DFT results

Q: What does DFT-r2SCAN give for the Li_i–N_O complex in low quartz (silica) (charge +1, C1 symmetry, local vibrational mode: the only one, in a phonon gap) (remark: its lab check passed, but had no case like this)?
A: The wave number within the harmonic approximation is 997 1/cm, the localised-mode wavenumber in the harmonic approximation for ¹⁵N rather than ¹⁴N on the defect's N site is 983 1/cm and the harmonic LVM frequency (one oxygen close to the defect as ¹⁸O instead of ¹⁶O) is 969 1/cm.

Q: What does DFT-PBEsol give for the band of the symmetric B-H stretch of BH2 bonded to Si (one mode per cell) at the reacting site after the step BH3(g) → BH2* + H* (at two bonded surface atoms (bare Si and bare Si)) on otherwise hydrogen-terminated Si(110) surface (1.3 nm² supercell) (remark: the product may have lower forms)?
A: The wave number (harmonic) is 2498 1/cm.